Calculations on SrCa2Te3 (space group C2/m) (C2/m order) with MACE-MPA-0 (machine-learned potential) yield a bulk modulus B of 34 GPa. With SevenNet-0 (machine-learned potential), we obtain for AgLa4Se7 (space group C2/m, monoclinic) a bulk modulus B of 51 GPa. With EAM (force field), we obtain for Ag6Al6Ti (space group Immm, orthorhombic) a bulk modulus B of 86 GPa. With PET-OMAD-S (machine-learned potential), we obtain for GaIrMgTi (space group F-43m, cubic) a bulk modulus B of 150 GPa. Calculations on Pt3Ni5 (space group P4/mmm) with EAM (force field) yield a bulk modulus B of 195 GPa. With rVV10, we obtain for HfNb2S8Ta (space group C2/m, monoclinic) a bulk modulus B of 46 GPa. With r²SCAN, we obtain for Cu3V (space group Fm-3m, cubic) a bulk modulus B of 180 GPa. Calculations on Al5Co2Pt (space group I4/mmm, tetragonal) with HSE06 yield a bulk modulus B of 158 GPa. Calculations on Cd2Pb3Te5 (space group R-3m, rhombohedral) with MACE-MPA-0 (machine-learned potential) yield a bulk modulus B of 41 GPa. Calculations on Ag2AlTi (space group P4/mmm, tetragonal) with MACE-MPA-0 (machine-learned potential) yield a bulk modulus B of 105 GPa. Calculations on K2Rb2SeTe (space group Imma, orthorhombic) with MACE-MPA-0 (machine-learned potential) yield a bulk modulus B of 13 GPa. With HSE06, we obtain for AsCaMn (space group P4/nmm, tetragonal) (at 4.5 GPa) (remark: doubtful) a bulk modulus B of 78 GPa.